{"compound": "InGaZnO4 with an amorphous structure", "system": "O atom (neighbours Ga at 1.85 Å (which has 4 O), Zn at 2.00 Å (4 O), In at 2.09 Å (6 O), Zn at 2.14 Å (5 O); 2.42 Å from the defect) at interstitial H (charge -1; as H on metal; nearest metals Zn at 1.6 Å, Zn at 1.7 Å, Ga at 2.5 Å, Ga at 2.8 Å and In at 3.5 Å)", "method": "DFT (r2SCAN)", "remark": "such values missed their lab check; a learned potential made the glass; usually not the lowest form at this charge; includes a lasting rearrangement of the glass", "¹⁷O quadrupolar coupling constant C_Q [MHz]": -2.37, "quadrupole asymmetry parameter η": 0.28}